Formula & System & Method & Remark & Electric quadrupole coupling constant C_Q of the O-17 nucleus [MHz] & EFG asymmetry parameter η \\
\hline
a-InGaZnO4 (low density, 5.24 g/cc) & O atom (bonded to 2 In and 2 Zn; 3.90 Å from the defect) at interstitial H (charge +1; as a hydroxyl; nearest metals Zn at 2.5 Å, Zn at 2.5 Å, In at 2.8 Å, In at 2.8 Å and Ga at 2.9 Å) & r2SCAN meta-GGA & such values missed their lab check; a learned potential made the glass; includes a lasting rearrangement of the glass; the sign means little, as η is near 1 & 2.00 & 0.93 \\